DFT results

AlBa<sub>2</sub>Ge (P2<sub>1</sub>/m, monoclinic) by r²SCAN → shear modulus 18.1 GPa, Young's modulus 44.7 GPa, Poisson ratio 0.23, density 4.40 g/cm³, hydrostatic bulk modulus 27.6 GPa, universal anisotropy index 0.71